DFT results

r2SCAN gives an O atom (bonded to 3 Ga; 2.94 Å from the defect) at interstitial H (charge -1; as H on metal; nearest metals Ga at 1.6 Å, Ga at 2.1 Å, Ga at 3.0 Å, Ga at 3.1 Å and Zn at 3.3 Å) in amorphous GaZnO_x (Ga/Zn = 5/1) (remark: not checked against measurements; a learned potential made the glass; usually not the lowest form at this charge; includes a lasting rearrangement of the glass; without the cell's charged background, about 0.2 eV higher per unit of positive charge; with the core hole its sign may differ) an initial-state chemical shift of the O 1s binding energy from its mean in the defect-free film of -0.01 eV and a change in the atom's initial-state O 1s binding energy on introducing the defect of 0.04 eV.

r2SCAN predicts that an O atom (bonded to 1 In and 2 Ga; 2.67 Å from the defect) at an O vacancy (charge 0; the missing O was bonded to 1 In, 1 Ga and 1 Zn; nearest metals Zn at 1.7 Å, Ga at 1.7 Å, In at 2.5 Å, Ga at 2.6 Å and In at 2.9 Å) in non-crystalline InGaZnO4 (remark: not checked against measurements; a learned potential made the glass; includes a lasting rearrangement of the glass; with the core hole its sign may differ) has an initial-state chemical shift of the O 1s binding energy from its mean in the defect-free film of 0.29 eV and a change in the atom's initial-state O 1s binding energy on introducing the defect of 0.49 eV.

r2SCAN gives an O atom (bonded to 1 In, 1 Ga and 2 Zn; to 1 In, 1 Ga and 1 Zn without the defect; 3.15 Å from the defect) at an O vacancy (charge 0; the missing O was bonded to 1 In, 1 Ga and 2 Zn; nearest metals Ga at 1.7 Å, Zn at 1.7 Å, Zn at 1.9 Å, In at 2.8 Å and Ga at 3.5 Å) in non-crystalline In–Ga–Zn oxide with [In]:[Ga]:[Zn] = 1:3:6 (remark: not checked against measurements; a learned potential made the glass; with the core hole its sign may differ) an initial-state chemical shift of the O 1s binding energy from its mean in the defect-free film of -0.12 eV and a change in the atom's initial-state O 1s binding energy on introducing the defect of -0.12 eV.

r2SCAN gives an O atom (of a hydroxyl; neighbours Zn at 1.98 Å (which has 4 O), In at 2.19 Å (5 O), In at 2.53 Å (6 O); H at 0.970 Å; 0.97 Å from the defect) at interstitial H (charge +1; as a hydroxyl; nearest metals Zn at 2.3 Å, In at 2.6 Å, In at 2.8 Å, Ga at 2.8 Å and Zn at 3.3 Å) in amorphous In-Ga-Zn oxide (In:Ga:Zn = 1:1:2) (remark: not checked against measurements; a learned potential made the glass; without the cell's charged background, about 0.2 eV higher per unit of positive charge; with the core hole its sign may differ) an initial-state chemical shift of the O 1s binding energy from its mean in the defect-free film of 1.26 eV and a change in the atom's initial-state O 1s binding energy on introducing the defect of 1.46 eV.

r2SCAN predicts that an O atom (bonded to 3 In; 2.86 Å from the defect) at an O vacancy holding one H (charge +1; as H on metal; the missing O was bonded to 3 In; nearest metals In at 2.1 Å, In at 2.2 Å, In at 2.4 Å, In at 3.1 Å and In at 3.2 Å) in non-crystalline In–Ga–Zn oxide with [In]:[Ga]:[Zn] = 4:2:3 (remark: not checked against measurements; a learned potential made the glass; without the cell's charged background, about 0.2 eV higher per unit of positive charge; with the core hole its sign may differ) has an initial-state chemical shift of the O 1s binding energy from its mean in the defect-free film of -0.15 eV and a change in the atom's initial-state O 1s binding energy on introducing the defect of 0.18 eV.

r2SCAN gives an O atom (bonded to 2 Ga and 2 Zn; 3.24 Å from the defect) at an O vacancy (charge +2; the missing O was bonded to 4 Zn; nearest metals Zn at 2.4 Å, Zn at 2.5 Å, Zn at 2.5 Å, Zn at 2.7 Å and Zn at 3.6 Å) in amorphous Ga-Zn oxide (Ga:Zn = 1:5) (remark: not checked against measurements; a learned potential made the glass; without the cell's charged background, about 0.2 eV higher per unit of positive charge; with the core hole its sign may differ) an initial-state chemical shift of the O 1s binding energy from its mean in the defect-free film of 1.00 eV and a change in the atom's initial-state O 1s binding energy on introducing the defect of 0.29 eV.

r2SCAN gives an O atom (bonded to 1 Ga and 2 Zn; 3.65 Å from the defect) at interstitial H (charge +1; as a hydroxyl; nearest metals Zn at 2.4 Å, Zn at 2.5 Å, In at 2.6 Å, Ga at 2.6 Å and In at 2.7 Å) in non-crystalline In–Ga–Zn oxide with [In]:[Ga]:[Zn] = 1:3:2 (remark: not checked against measurements; a learned potential made the glass; without the cell's charged background, about 0.2 eV higher per unit of positive charge; with the core hole its sign may differ) an initial-state chemical shift of the O 1s binding energy from its mean in the defect-free film of -0.34 eV and a change in the atom's initial-state O 1s binding energy on introducing the defect of -0.02 eV.

r2SCAN predicts that an O atom (bonded to 3 Ga; 2.50 Å from the defect) at an O vacancy holding one H (charge -1; as H on metal; the missing O was bonded to 4 Ga; nearest metals Ga at 1.2 Å, Ga at 1.5 Å, Ga at 3.2 Å, Ga at 3.4 Å and Ga at 3.4 Å) in non-crystalline Ga2O3 (remark: not checked against measurements; a learned potential made the glass; metals trap two of the electrons, and in HSE06 such forms are almost never as stable as charge +1; without the cell's charged background, about 0.2 eV higher per unit of positive charge; with the core hole its sign may differ) has an initial-state chemical shift of the O 1s binding energy from its mean in the defect-free film of 0.19 eV and a change in the atom's initial-state O 1s binding energy on introducing the defect of 0.19 eV.

r2SCAN predicts that an O atom (bonded to 3 In and 1 Zn; 3.07 Å from the defect) at interstitial H (charge -1; as H on metal; nearest metals In at 1.7 Å, In at 1.9 Å, In at 2.7 Å, In at 2.8 Å and In at 3.4 Å) in amorphous InZnO_x (In/Zn = 1/1) (remark: not checked against measurements; a learned potential made the glass; usually not the lowest form at this charge; without the cell's charged background, about 0.2 eV higher per unit of positive charge; with the core hole its sign may differ) has an initial-state chemical shift of the O 1s binding energy from its mean in the defect-free film of 0.10 eV and a change in the atom's initial-state O 1s binding energy on introducing the defect of 0.26 eV.

r2SCAN gives an O atom (bonded to 4 Zn; 3.40 Å from the defect) at an O vacancy (charge +2; the missing O was bonded to 4 Zn; nearest metals Zn at 2.1 Å, Zn at 2.5 Å, Zn at 2.6 Å, Zn at 2.7 Å and Zn at 3.7 Å) in amorphous InZnO_x (In/Zn = 1/5) (remark: not checked against measurements; a learned potential made the glass; includes a lasting rearrangement of the glass; without the cell's charged background, about 0.2 eV higher per unit of positive charge; with the core hole its sign may differ) an initial-state chemical shift of the O 1s binding energy from its mean in the defect-free film of 0.47 eV and a change in the atom's initial-state O 1s binding energy on introducing the defect of 0.40 eV.

r2SCAN predicts that an O atom (bonded to 2 In and 1 Zn; 3.91 Å from the defect) at interstitial H (charge -1; as H on metal; nearest metals In at 2.0 Å, In at 2.0 Å, Zn at 2.4 Å, Zn at 2.8 Å and In at 3.6 Å) in non-crystalline In–Ga–Zn oxide with [In]:[Ga]:[Zn] = 5:1:3 (remark: not checked against measurements; a learned potential made the glass; usually not the lowest form at this charge; without the cell's charged background, about 0.2 eV higher per unit of positive charge; with the core hole its sign may differ) has an initial-state chemical shift of the O 1s binding energy from its mean in the defect-free film of -0.34 eV and a change in the atom's initial-state O 1s binding energy on introducing the defect of 0.04 eV.

r2SCAN gives an O atom (bonded to 2 In and 1 Ga; 2.74 Å from the defect) at an O vacancy (charge 0; the missing O was bonded to 3 In and 1 Ga; nearest metals In at 1.9 Å, In at 2.2 Å, In at 2.5 Å, Ga at 3.1 Å and Ga at 3.5 Å) in amorphous InGaO_x (In/Ga = 3/1) (remark: not checked against measurements; a learned potential made the glass; it may ionize in a larger cell; includes a lasting rearrangement of the glass; with the core hole its sign may differ) an initial-state chemical shift of the O 1s binding energy from its mean in the defect-free film of -0.17 eV and a change in the atom's initial-state O 1s binding energy on introducing the defect of 0.19 eV.

PBEsol on r2SCAN geometries predicts that the model's only O atom bonded to two Al and two W in the amorphous Al2O3 in a stack of a-Al2O3 between two W(110) contacts (6.2 extra O/nm²) (remark: atoms' shifts narrowly missed their lab check; one small model of the interface; the stack has a lower, rebuilt form; the shift's zero is unsure by a few tenths of an eV) has an initial-state O 1s binding-energy shift (relative to the mean line 3 to 5.5 Å from the metal in the amorphous Al2O3) of 0.54 eV.

r2SCAN gives an O atom (bonded to 1 Ga and 3 Zn; 3.53 Å from the defect) at interstitial H (charge -1; as a hydroxyl; nearest metals Zn at 2.3 Å, In at 2.6 Å, Ga at 2.7 Å, In at 2.8 Å and Ga at 2.8 Å) in non-crystalline In–Ga–Zn oxide with [In]:[Ga]:[Zn] = 1:1:4 (remark: not checked against measurements; a learned potential made the glass; it may ionize in a larger cell; metals trap two of the electrons, and in HSE06 such forms are almost never as stable as charge +1; without the cell's charged background, about 0.2 eV higher per unit of positive charge; with the core hole its sign may differ) an initial-state chemical shift of the O 1s binding energy from its mean in the defect-free film of -0.36 eV and a change in the atom's initial-state O 1s binding energy on introducing the defect of -0.13 eV.

r2SCAN gives an O atom (neighbours In at 2.07 Å (which has 5 O), In at 2.14 Å (5 O), In at 2.18 Å (5 O), In at 2.33 Å (6 O)) in non-crystalline In2O3 (defect-free, quenched sample 4) (remark: not checked against measurements; a learned potential made the glass) an initial-state chemical shift of the O 1s binding energy from its mean in the defect-free film of 0.24 eV.

r2SCAN gives an O atom (neighbours Zn at 1.98 Å (which has 4 O), Zn at 2.08 Å (4 O), In at 2.14 Å (6 O), In at 2.16 Å (6 O)) in non-crystalline In–Ga–Zn oxide with [In]:[Ga]:[Zn] = 3:1:2 (defect-free, quenched sample 6) (remark: not checked against measurements; a learned potential made the glass) an initial-state chemical shift of the O 1s binding energy from its mean in the defect-free film of -0.04 eV.

r2SCAN gives an O atom (bonded to 2 In and 2 Zn; 3.28 Å from the defect) at interstitial H (charge +1; as a hydroxyl; nearest metals In at 2.6 Å, In at 2.8 Å, Ga at 2.8 Å, In at 2.9 Å and Ga at 3.1 Å) in non-crystalline In–Ga–Zn oxide with [In]:[Ga]:[Zn] = 2:1:1 (remark: not checked against measurements; a learned potential made the glass; without the cell's charged background, about 0.2 eV higher per unit of positive charge; with the core hole its sign may differ) an initial-state chemical shift of the O 1s binding energy from its mean in the defect-free film of 0.22 eV and a change in the atom's initial-state O 1s binding energy on introducing the defect of 0.11 eV.

r2SCAN predicts that an O atom (bonded to 2 In and 1 Ga; 3.05 Å from the defect) at an O vacancy (charge 0; the missing O was bonded to 3 In; nearest metals In at 1.3 Å, In at 2.2 Å, In at 3.0 Å, Zn at 3.3 Å and In at 3.3 Å) in non-crystalline In–Ga–Zn oxide with [In]:[Ga]:[Zn] = 5:1:6 (remark: not checked against measurements; a learned potential made the glass; includes a lasting rearrangement of the glass; with the core hole its sign may differ) has an initial-state chemical shift of the O 1s binding energy from its mean in the defect-free film of 0.05 eV and a change in the atom's initial-state O 1s binding energy on introducing the defect of 0.31 eV.

r2SCAN gives an O atom (bonded to 3 In and 1 Ga; to 2 In and 2 Ga without the defect; 2.51 Å from the defect) at interstitial H (charge -1; as H on metal; nearest metals Ga at 1.7 Å, Ga at 2.2 Å, In at 2.3 Å, In at 2.9 Å and Ga at 3.1 Å) in amorphous InGaO_x (In/Ga = 1/1) (remark: not checked against measurements; a learned potential made the glass; usually not the lowest form at this charge; includes a lasting rearrangement of the glass; without the cell's charged background, about 0.2 eV higher per unit of positive charge; with the core hole its sign may differ) an initial-state chemical shift of the O 1s binding energy from its mean in the defect-free film of -0.27 eV and a change in the atom's initial-state O 1s binding energy on introducing the defect of -0.40 eV.